{"formula": "Ga4NP3", "sg": "P-4m2", "case": "shear strain of +2.25% between the [100] and [001] directions", "xc": "DFT-PBE", "mean electron mass [electron masses]": 0.08}
{"formula": "D022 titanium trialuminide", "xc": "r²SCAN+rVV10", "density of states within about 0.2 eV of the Fermi level [states/eV per atom]": 0.399, "mean Fermi velocity [10⁵ m/s]": 5.043}
{"formula": "ZrCr4Si2", "sg": "P4_2/mnm", "xc": "DFT-PBE", "lattice constant a [Å]": 6.860, "lattice constant c [Å]": 4.030}
{"formula": "Ti3S2Se4", "sg": "P-3m1", "xc": "RPBE", "density of states within about 0.2 eV of the Fermi level [states/eV per atom]": 0.282}
{"formula": "ScInN2", "sg": "Pna21", "xc": "DFT-PBEsol", "volume [Å³ per atom]": 14.8}
{"formula": "WNiCuAl", "sg": "P4mm", "xc": "EAM (force field)", "remark": "doubtful: it relaxed to a cell whose proportions differ from the given one's by over 8%", "elastic constant C44 [GPa]": 75.39, "Poisson's ratio (Hill average)": 0.337, "longitudinal speed of sound in a polycrystal [km/s]": 4.437, "transverse speed of sound in a polycrystal [km/s]": 2.198, "elastic Debye temperature [K]": 305.1}
{"formula": "ordered In0.5Ga0.5S", "case": "free-standing 2D crystal, in the InGaSe2 lattice", "xc": "DFT-r2SCAN", "remark": "without LO-TO splitting", "top optical phonon [cm⁻¹]": 297}
{"formula": "CuAu-ordered InGaSb2", "sg": "P-4m2", "xc": "WC", "volume [Å³ per atom]": 32.1}